crystal; space group; method; result
ScZr2N2; Immm; r2SCAN; "imaginary part of the interband dielectric function at 3 eV 9.7; imaginary part of the interband dielectric function at 5 eV 5.2"
tetragonal Sr₂MgAg₄Al₃; P4̄m2; r2SCAN; "imaginary part of the interband dielectric function at 3 eV 4.0; imaginary part of the interband dielectric function at 5 eV 3.6"
tetragonal Hf₅Co₂Ir; I4/mcm; r2SCAN; "imaginary part of the interband dielectric function at 3 eV 16; imaginary part of the interband dielectric function at 5 eV 9.7"
hexagonal Mg₁₅Al; P6̄m2; r2SCAN; "imaginary part of the interband dielectric function at 3 eV 2.5; imaginary part of the interband dielectric function at 5 eV 0.45"
C14 SrMg₂; -; r2SCAN; "imaginary part of the interband dielectric function at 0.5 eV 80; imaginary part of the interband dielectric function at 0.75 eV 58; imaginary part of the interband dielectric function at 1 eV 45; imaginary part of the interband dielectric function at 1.25 eV 24; imaginary part of the interband dielectric function at 1.5 eV 14; imaginary part of the interband dielectric function at 2 eV 5.5"
orthorhombic Ba₇Pd₂In₂; Cmmm; r2SCAN; "imaginary part of the interband dielectric function at 0.5 eV 37; imaginary part of the interband dielectric function at 0.75 eV 23; imaginary part of the interband dielectric function at 1 eV 20; imaginary part of the interband dielectric function at 1.25 eV 18; imaginary part of the interband dielectric function at 1.5 eV 15; imaginary part of the interband dielectric function at 2 eV 9.7"
ScCo3B2; P6/mmm; r2SCAN; "imaginary part of the interband dielectric function at 3 eV 12; imaginary part of the interband dielectric function at 5 eV 8.1"
Rh3Ir2Pt4; C2/m; r2SCAN; "imaginary part of the interband dielectric function at 0.5 eV 213; imaginary part of the interband dielectric function at 0.75 eV 96; imaginary part of the interband dielectric function at 1 eV 64; imaginary part of the interband dielectric function at 1.25 eV 47; imaginary part of the interband dielectric function at 1.5 eV 39; imaginary part of the interband dielectric function at 2 eV 29"
tetragonal Ca₂Ni₃CuSb₄; P4̄m2; r2SCAN; "imaginary part of the interband dielectric function at 3 eV 11; imaginary part of the interband dielectric function at 5 eV 7.5"
hexagonal Zr₆CoAs₂; P6̄2m; r2SCAN; "imaginary part of the interband dielectric function at 0.5 eV 61; imaginary part of the interband dielectric function at 0.75 eV 41; imaginary part of the interband dielectric function at 1 eV 28; imaginary part of the interband dielectric function at 1.25 eV 35; imaginary part of the interband dielectric function at 1.5 eV 34; imaginary part of the interband dielectric function at 2 eV 20"
tetragonal ordered Hf₀.₅Zr₄.₅Zn; P4/mmm; r2SCAN; "imaginary part of the interband dielectric function at 0.5 eV 98; imaginary part of the interband dielectric function at 0.75 eV 81; imaginary part of the interband dielectric function at 1 eV 58; imaginary part of the interband dielectric function at 1.25 eV 47; imaginary part of the interband dielectric function at 1.5 eV 35; imaginary part of the interband dielectric function at 2 eV 20"
Rh2PtZn; I-4m2; r2SCAN; "imaginary part of the interband dielectric function at 3 eV 18; imaginary part of the interband dielectric function at 5 eV 6.4"
tetragonal Ba₅Rh₂Ag; I4/mcm; r2SCAN; "imaginary part of the interband dielectric function at 0.5 eV 46; imaginary part of the interband dielectric function at 0.75 eV 30; imaginary part of the interband dielectric function at 1 eV 23; imaginary part of the interband dielectric function at 1.25 eV 19; imaginary part of the interband dielectric function at 1.5 eV 20; imaginary part of the interband dielectric function at 2 eV 18"
orthorhombic LaAgAl; Imm2; r2SCAN; "imaginary part of the interband dielectric function at 3 eV 8.9; imaginary part of the interband dielectric function at 5 eV 6.7"
cubic Th₆Mn₂₃; Fm3̄m; r2SCAN; "imaginary part of the interband dielectric function at 0.5 eV 77; imaginary part of the interband dielectric function at 0.75 eV 59; imaginary part of the interband dielectric function at 1 eV 44; imaginary part of the interband dielectric function at 1.25 eV 38; imaginary part of the interband dielectric function at 1.5 eV 37; imaginary part of the interband dielectric function at 2 eV 24"
orthorhombic LaYAlSi; Amm2; r2SCAN; "imaginary part of the interband dielectric function at 3 eV 15; imaginary part of the interband dielectric function at 5 eV 8.3"
orthorhombic ScPd₂Si; Pnma; r2SCAN; "imaginary part of the interband dielectric function at 3 eV 14; imaginary part of the interband dielectric function at 5 eV 6.9"
tetragonal Sr₄Ta₃O₁₀; I4/mmm; r2SCAN; "imaginary part of the interband dielectric function at 0.5 eV 13; imaginary part of the interband dielectric function at 0.75 eV 23; imaginary part of the interband dielectric function at 1 eV 7.0; imaginary part of the interband dielectric function at 1.25 eV 1.6; imaginary part of the interband dielectric function at 1.5 eV 0.45; imaginary part of the interband dielectric function at 2 eV 0.78"
LiMg2Ag; Fm-3m; r2SCAN; "imaginary part of the interband dielectric function at 3 eV 13; imaginary part of the interband dielectric function at 5 eV 1.6"
monoclinic Ni₃Sn₄; C2/m; r2SCAN; "imaginary part of the interband dielectric function at 3 eV 18; imaginary part of the interband dielectric function at 5 eV 8.9"
tetragonal Ti₂Ir₃In; P4/mmm; r2SCAN; "imaginary part of the interband dielectric function at 0.5 eV 54; imaginary part of the interband dielectric function at 0.75 eV 40; imaginary part of the interband dielectric function at 1 eV 24; imaginary part of the interband dielectric function at 1.25 eV 25; imaginary part of the interband dielectric function at 1.5 eV 25; imaginary part of the interband dielectric function at 2 eV 23"
tetragonal SrPd₂GaAl; P4/nmm; r2SCAN; "imaginary part of the interband dielectric function at 3 eV 3.6; imaginary part of the interband dielectric function at 5 eV 4.2"
tetragonal HfPt₂Cu; P4/mmm; r2SCAN; "imaginary part of the interband dielectric function at 3 eV 13; imaginary part of the interband dielectric function at 5 eV 14"
rhombohedral Sc₁₂MoC₇; R3̄; r2SCAN; "imaginary part of the interband dielectric function at 0.5 eV 40; imaginary part of the interband dielectric function at 0.75 eV 26; imaginary part of the interband dielectric function at 1 eV 18; imaginary part of the interband dielectric function at 1.25 eV 15; imaginary part of the interband dielectric function at 1.5 eV 18; imaginary part of the interband dielectric function at 2 eV 12"
orthorhombic Ir₄Pt; Immm; r2SCAN; "imaginary part of the interband dielectric function at 3 eV 17; imaginary part of the interband dielectric function at 5 eV 5.7"
orthorhombic Y₄InTe₂; Cmcm; r2SCAN+rVV10; "imaginary part of the interband dielectric function at 3 eV 7.9; imaginary part of the interband dielectric function at 5 eV 6.8"
Y4GaAsSe2; P2/m; r2SCAN; "imaginary part of the interband dielectric function at 3 eV 7.7; imaginary part of the interband dielectric function at 5 eV 7.2"
Y3GeOS; P21/m; r2SCAN; "imaginary part of the interband dielectric function at 3 eV 6.3; imaginary part of the interband dielectric function at 5 eV 5.8"
Sc2Pd4Al3; Cmce; r2SCAN; "imaginary part of the interband dielectric function at 0.5 eV 76; imaginary part of the interband dielectric function at 0.75 eV 51; imaginary part of the interband dielectric function at 1 eV 38; imaginary part of the interband dielectric function at 1.25 eV 29; imaginary part of the interband dielectric function at 1.5 eV 22; imaginary part of the interband dielectric function at 2 eV 14"
orthorhombic LaIr₂Si₄; Pnma; r2SCAN; "imaginary part of the interband dielectric function at 3 eV 18; imaginary part of the interband dielectric function at 5 eV 11"
fluorite-type PtSn2; Fm-3m; r2SCAN; "imaginary part of the interband dielectric function at 0.5 eV 26; imaginary part of the interband dielectric function at 0.75 eV 27; imaginary part of the interband dielectric function at 1 eV 27; imaginary part of the interband dielectric function at 1.25 eV 21; imaginary part of the interband dielectric function at 1.5 eV 17; imaginary part of the interband dielectric function at 2 eV 30"
hexagonal Pt₂GaSb; P6̄m2; r2SCAN; "imaginary part of the interband dielectric function at 3 eV 9.9; imaginary part of the interband dielectric function at 5 eV 9.5"